Simulation summary

Crystal	Case	Theory	d_min(H_ads···H_surf), nonbonded [Å]	Largest adsorption-induced change in Ta-N bond length [Å]	Largest adsorption-induced change in C-H bond length [Å]
Ta(NMe2)5 adsorbed on Si(111), with one CH3 on each top Si atom	coverage 0.87 per nm², intact	r2SCAN+rVV10	2.29	0.016	0.011